Simulation summary

diamond cubic Si in Fd-3m, N on Si's site by DFT (r2SCAN) (remark: this charge state isn't settled; may be far off, from a poor partition) => Q_Bader(N), q = +1 -2.08 e
H-covered diamond(001)-2×1, neutral N atom on C's site, 1.01 nm² cell by r2SCAN+rVV10 (remark: a carrier lies partly on the slab's underside; includes a rearrangement of the surface) => Bader charge of the N atom (in the second atomic layer) -0.99 e, Bader charge of the N atom (in the third atomic layer (between the dimer rows)) -0.95 e, Bader charge of the N atom (in the third atomic layer (under a dimer row)) -1.06 e, Bader charge of the N atom (in the fourth atomic layer (between the dimer rows)) -0.97 e
tetragonal rutile SnO2, interstitial N atom by DFT (r2SCAN) => Q_Bader(N), q = +3 0.52 e, Q_Bader(N), q = +2 0.19 e, Q_Bader(N), q = +1 -0.14 e, Q_Bader(N), q = 0 -0.51 e
interstitial N in a stack of amorphous SiO2 between Mo(110) electrodes with 1.8 more O per nm², in the electrode's outer plane at interface 1, 8.9×10¹³ per cm² by hybrid DFT (HSE06) (remark: one site in one model) => net Bader charge of the N atom -1.44 e